{"compound": "orthorhombic Al1 Cu1 Pd2", "space_group": "Pmmm, no. 47", "system": "3 + 3 superlattice", "method": "HSE", "density of states within about 0.4 eV of the Fermi level [states/eV per atom]": 0.193}
{"compound": "Cd3Zn3Se2Te4", "space_group": "Pm", "method": "PET-MAD-S 1.6 (machine-learned potential)", "bulk modulus [GPa]": 44}
{"compound": "orthorhombic Ag2 Br1 Cl2 Cs1", "space_group": "Cmcm, no. 63", "method": "r²SCAN", "formation energy [eV per atom]": -1.13}
{"compound": "monoclinic Co2 Cu1 Ni2 Pt1 Si6", "space_group": "Pm, no. 6", "system": "1 + 1 superlattice", "method": "PET-OMat-S (machine-learned potential)", "formation energy [eV per atom]": -0.30}
{"compound": "Rb2ZrBr6", "space_group": "Fm-3m", "method": "PET-OMat-S (machine-learned potential)", "formation energy [eV per atom]": -1.78}
{"compound": "Bi2 Po2 S1", "system": "2D slab, two layers, parallel, Po over Po", "method": "MS0", "ionization potential [eV]": 4.77}
{"compound": "rhombohedral Hf2 Mg1", "space_group": "R-3m, no. 166", "method": "PET-MAD-S 1.6 (machine-learned potential)", "shear modulus (Hill average) [GPa]": 33.57, "Young's modulus (Hill average) [GPa]": 86.65, "elastic constant C11 [GPa]": 126.5, "elastic constant C12 [GPa]": 53.32, "elastic constant C13 [GPa]": 28.71, "elastic constant C33 [GPa]": 146.4}
{"compound": "orthorhombic ordered NbSe0.5S0.5", "space_group": "Pmm2, no. 25", "system": "1 + 1 superlattice", "method": "WC", "density of states within about 0.4 eV of the Fermi level [states/eV per atom]": 0.619}